When a Ga atom (bonded to 4 O at 1.79 to 1.88 Å) (the lower in coupling of 2 such) in Ga-Zn-O in the amorphous phase (Ga:Zn at. ratio 5:1) (non-defective cell, melt-quench realization 8) is calculated with LAK on r2SCAN geometries (remark: such values missed their lab check; a learned potential made the glass), the ⁷¹Ga quadrupolar coupling constant C_Q is -18.5 MHz.
We ran r2SCAN with semicore states on a Ga atom (bonded to 5 O at 1.83 to 2.26 Å) in amorphous In-Ga-Zn oxide (In:Ga:Zn = 1:2:1) (defect-free, quenched sample 6) (remark: such values missed their lab check; a learned potential made the glass) and found that its ⁷¹Ga quadrupolar coupling constant C_Q is -19.3 MHz.
We ran LAK on r2SCAN geometries on a Ga atom (with a share of the trapped electrons; neighbours O at 1.87, 1.87 and 1.94 Å; nearest metal Zn at 2.53 Å; 1.7 Å from the defect) at an O vacancy holding one H (charge -1; as H on metal; the missing O was bonded to 1 Ga and 3 Zn; nearest metals Zn at 1.5 Å, Ga at 1.7 Å, Zn at 2.0 Å, Zn at 2.3 Å and Ga at 3.5 Å) in non-crystalline In–Ga–Zn oxide with [In]:[Ga]:[Zn] = 1:3:6 (remark: such values missed their lab check; a learned potential made the glass; metals trap two of the electrons, and in HSE06 such forms are almost never as stable as charge +1) and found that its ⁷¹Ga quadrupolar coupling constant C_Q is 15.6 MHz and its quadrupolar asymmetry parameter η_Q is 0.42.
We ran HSE06 on r2SCAN geometries on a Ga atom (bonded to 4 O; to 5 O without the defect; 2.05 Å from the defect) at an O vacancy (charge +2; the missing O was bonded to 2 Ga and 1 Zn; nearest metals Ga at 2.0 Å, Ga at 2.3 Å, Ga at 2.6 Å, Zn at 2.7 Å and In at 3.4 Å) in amorphous In-Ga-Zn oxide (In:Ga:Zn = 1:4:1) (remark: such values missed their lab check; a learned potential made the glass; includes a lasting rearrangement of the glass) and found that its ⁷¹Ga quadrupolar coupling constant C_Q is 25.8 MHz.
We ran DFT (r2SCAN) on a Ga atom (bonded to 4 O; 3.60 Å from the defect) at an O vacancy holding two H (charge 0; as two H on metals; the missing O was bonded to 2 In, 1 Ga and 1 Zn; nearest metals In at 2.0 Å, Ga at 2.3 Å, Zn at 2.6 Å, In at 2.6 Å and Zn at 3.5 Å) in amorphous InGaZnO4 of low density (4.75 g/cm³) (remark: such values missed their lab check; a learned potential made the glass; includes a lasting rearrangement of the glass) and found that its ⁷¹Ga quadrupolar coupling constant C_Q is -17.9 MHz and its quadrupolar asymmetry parameter η_Q is 0.89.
We ran LAK on r2SCAN geometries on a Ga atom (bonded to 4 O; 3.09 Å from the defect) at an O vacancy (charge 0; the missing O was bonded to 2 Ga and 1 Zn; nearest metals Zn at 1.4 Å, Ga at 1.7 Å, Ga at 3.0 Å, Ga at 3.1 Å and Ga at 3.4 Å) in Ga-Zn-O in the amorphous phase (Ga:Zn at. ratio 1:1) (remark: such values missed their lab check; a learned potential made the glass) and found that its ⁷¹Ga quadrupolar coupling constant C_Q is 20.8 MHz.
We ran LAK on r2SCAN geometries on a Ga atom (bonded to 4 O at 1.81 to 1.87 Å) in In-Ga-O in the amorphous phase (In:Ga at. ratio 1:2) (non-defective cell, melt-quench realization 8) (remark: such values missed their lab check; a learned potential made the glass) and found that its ⁷¹Ga quadrupolar coupling constant C_Q is 20.1 MHz.
When a Ga atom (with a share of the trapped electrons; neighbours O at 1.84, 1.88 and 1.88 Å; nearest metal In at 2.51 Å; 3.6 Å from the defect) at interstitial H (charge -1; as a hydroxyl; nearest metals Zn at 2.3 Å, Zn at 2.4 Å, In at 2.6 Å, Ga at 2.6 Å and Ga at 2.7 Å) in non-crystalline In–Ga–Zn oxide with [In]:[Ga]:[Zn] = 2:3:1 is calculated with LAK on r2SCAN geometries (remark: such values missed their lab check; a learned potential made the glass; metals trap two of the electrons, and in HSE06 such forms are almost never as stable as charge +1; includes a lasting rearrangement of the glass), the ⁷¹Ga quadrupolar coupling constant C_Q is -11.4 MHz and the quadrupolar asymmetry parameter η_Q is 0.22.
We ran DFT (r2SCAN) on a Ga atom (bonded to 4 O; 3.60 Å from the defect) at an O vacancy with one H 4.8 Å away (charge -1; as H on metal; the missing O was bonded to 1 In and 2 Zn; the metals nearest to the vacant site are In at 1.4 Å, Zn at 2.0 Å, Zn at 2.5 Å, Zn at 3.1 Å and Zn at 3.3 Å) in amorphous In-Ga-Zn oxide (In:Ga:Zn = 1:1:2) (remark: such values missed their lab check; a learned potential made the glass; metals trap two of the electrons, and in HSE06 such forms are almost never as stable as charge +1) and found that its ⁷¹Ga quadrupolar coupling constant C_Q is 27.0 MHz and its quadrupolar asymmetry parameter η_Q is 0.35.
When a Ga atom (bonded to 4 O; 2.88 Å from the defect) at interstitial H (charge -1; as a hydroxyl; nearest metals Ga at 2.4 Å, In at 2.5 Å, In at 2.6 Å, Ga at 2.9 Å and In at 3.1 Å) in non-crystalline In–Ga–Zn oxide with [In]:[Ga]:[Zn] = 3:1:1 is calculated with DFT (r2SCAN) (remark: such values missed their lab check; a learned potential made the glass; it may ionize in a larger cell; metals trap two of the electrons, and in HSE06 such forms are almost never as stable as charge +1; includes a lasting rearrangement of the glass), the ⁷¹Ga quadrupolar coupling constant C_Q is -18.9 MHz and the quadrupolar asymmetry parameter η_Q is 0.66.
When a Ga atom (bonded to 4 O at 1.79 to 1.93 Å) (the higher in coupling of 2 such) in Ga2O3 with an amorphous structure (non-defective cell, melt-quench realization 6) is calculated with r2SCAN with semicore states (remark: such values missed their lab check; a learned potential made the glass), the ⁷¹Ga quadrupolar coupling constant C_Q is 23.0 MHz.
When a Ga atom (with a share of the trapped electrons; neighbours O at 1.85, 1.94, 2.00 and 2.08 Å; nearest metal In at 2.89 Å; 1.77 Å from the defect) at an O vacancy (charge 0; the missing O was bonded to 2 In, 1 Ga and 1 Zn; nearest metals In at 1.7 Å, Ga at 1.8 Å, Zn at 2.2 Å, In at 2.4 Å and In at 3.4 Å) in non-crystalline In–Ga–Zn oxide with [In]:[Ga]:[Zn] = 3:2:1 is calculated with LAK on r2SCAN geometries (remark: such values missed their lab check; a learned potential made the glass), the ⁷¹Ga quadrupolar coupling constant C_Q is -16.1 MHz and the quadrupolar asymmetry parameter η_Q is 0.46.
When a Ga atom (bonded to 4 O; 3.25 Å from the defect) at interstitial H (charge -1; as H on metal; nearest metals In at 1.8 Å, Ga at 2.9 Å, Ga at 3.0 Å, Ga at 3.2 Å and Ga at 3.3 Å) in In-Ga-O in the amorphous phase (In:Ga at. ratio 1:1) is calculated with LAK on r2SCAN geometries (remark: such values missed their lab check; a learned potential made the glass; usually not the lowest form at this charge), the ⁷¹Ga quadrupolar coupling constant C_Q is 24.0 MHz.
When a Ga atom (bonded to 5 O; 2.75 Å from the defect) at an O vacancy holding two H (charge +2; as one H on metal and a hydroxyl; the missing O was bonded to 4 Zn; nearest metals Zn at 1.9 Å, Zn at 2.0 Å, Zn at 2.4 Å, Zn at 2.7 Å and Zn at 3.5 Å) in Ga-Zn-O in the amorphous phase (Ga:Zn at. ratio 1:5) is calculated with LAK on r2SCAN geometries (remark: such values missed their lab check; a learned potential made the glass), the ⁷¹Ga quadrupolar coupling constant C_Q is 14.9 MHz.
We ran HSE06 on r2SCAN geometries on a Ga atom (bonded to 4 O; 3.23 Å from the defect) at interstitial H (charge -1; as H on metal; nearest metals Ga at 1.6 Å, Ga at 2.5 Å, Zn at 2.6 Å, Ga at 2.9 Å and Ga at 3.1 Å) in Ga-Zn-O in the amorphous phase (Ga:Zn at. ratio 2:1) (remark: such values missed their lab check; a learned potential made the glass; usually not the lowest form at this charge) and found that its ⁷¹Ga quadrupolar coupling constant C_Q is 11.4 MHz.
We ran LAK on r2SCAN geometries on a Ga atom (bonded to 4 O; 3.74 Å from the defect) at an O vacancy (charge +2; the missing O was bonded to 2 In and 1 Zn; nearest metals Zn at 2.3 Å, In at 2.3 Å, In at 2.8 Å, In at 3.1 Å and In at 3.2 Å) in non-crystalline In–Ga–Zn oxide with [In]:[Ga]:[Zn] = 2:1:3 (remark: such values missed their lab check; a learned potential made the glass) and found that its ⁷¹Ga quadrupolar coupling constant C_Q is -13.5 MHz.